First-principles data

- Na-substituted SrTiO3 perovskite (2 Na replacing Sr, 1 O vacancy, 8-f.u. cell), most stable configuration found, fully relaxed, Pm symmetry, pseudocubic a ≤ b ≤ c, clamped single-domain values at 0 K: LDA (remark: the same calculation in r2SCAN+rVV10 missed its lab check; a very soft mode makes the permittivity uncertain along one axis; the cell is polar, so this may be a frozen ferroelectric's response; its symmetry isn't settled; omits the quantum motion that keeps real SrTiO3 non-polar) lower bound on the mean static permittivity 720, static permittivity along a 285, static permittivity along b 151, lower bound on the static permittivity along c 1800